Computed values

Q: What does DFT-r2SCAN give for a neutral Y-on-Cu antisite in Y2Ni4CuP3 in P-4m2 (40-atom cell)?
A: The DOS near EF (about ±0.4 eV) is 0.475 states/eV per atom.

Q: What does HISS give for MgLa2InN in P4/mmm?
A: The DOS near EF (about ±0.4 eV) is 0.207 states/eV per atom.

Q: What does DFT-PBEsol give for TaRu2 in I41/amd?
A: The DOS near EF (about ±0.4 eV) is 0.922 states/eV per atom.

Task: estimate the HISS result for a neutral Ni interstitial in Y2Ni4ZnAs3 in P-4m2 (30-atom cell).
Answer: DOS near EF (about ±0.4 eV) 0.317 states/eV per atom

Q: What does DFT (LDA) give for Ir incorporated on the Ta sublattice (6-fold site) in Ta3B2 in P4/mbm (1 out of 18)?
A: The DOS near EF (about ±0.4 eV) is 0.298 states/eV per atom.

Q: What does r²SCAN+D3(BJ) give for CaTi2O4 in Cmcm?
A: The DOS near EF (about ±0.4 eV) is 0.412 states/eV per atom.

Task: estimate the DFT-PBEsol result for Bi incorporated on the Ti sublattice (site 5 of 6) in Magnéli phase Ti6O11 in P-1 (1 out of 12).
Answer: DOS near EF (about ±0.4 eV) 0.540 states/eV per atom, spin polarisation in the vicinity of the Fermi level 7.37 %, net μ_spin per cell 0.660 μB and maximum local spin moment 0.093 μB

Q: What does DFT (LDA) give for Hg incorporated on the Zn sublattice in MgRh4ZnGa2 in P4/mmm (1 out of 4)?
A: The DOS near EF (about ±0.4 eV) is 0.332 states/eV per atom.

Task: estimate the DFT-PBEsol result for Sn incorporated on the Ga sublattice (site 1 of 5) in Ba2CuGa7 in Cmm2 (1 out of 21) (remark: doubtful).
Answer: DOS near EF (about ±0.4 eV) 0.339 states/eV per atom

Task: estimate the DFT-PBEsol result for AgSnBi in F-43m.
Answer: DOS near EF (about ±0.4 eV) 0.382 states/eV per atom

Task: estimate the DFT-PBEsol result for Fe4PtNi3 in P4/mmm.
Answer: DOS near EF (about ±0.4 eV) 0.845 states/eV per atom, spin polarisation in the vicinity of the Fermi level -24.10 % and maximum local spin moment 2.685 μB

Q: What does r²SCAN+SOC give for Sn incorporated on the Al sublattice in Sc3Zn8Al in R3m (1 out of 4)?
A: The DOS near EF (about ±0.4 eV) is 0.631 states/eV per atom.

Task: estimate the DFT-PBEsol result for Mn incorporated on the Ru sublattice in TaRuCu in I4mm (1 out of 9).
Answer: DOS near EF (about ±0.4 eV) 0.478 states/eV per atom

Task: estimate the DFT-r2SCAN result for Sb substituting for Si (site 1 of 3) in TiCo6Si6 in P-31m (1 in 18).
Answer: DOS near EF (about ±0.4 eV) 0.516 states/eV per atom, spin polarisation in the vicinity of the Fermi level -3.98 % and maximum local spin moment 0.495 μB

Task: estimate the MS0 result for a neutral Pt vacancy (site 1 of 4) in Ca2Pt7ZnP3 in I-4m2 (26-atom supercell).
Answer: DOS near EF (about ±0.4 eV) 0.339 states/eV per atom

Q: What does DFT-PBEsol give for Sn substituting for Si in Ir2Si in Pnma (1 in 8)?
A: The DOS near EF (about ±0.4 eV) is 0.500 states/eV per atom.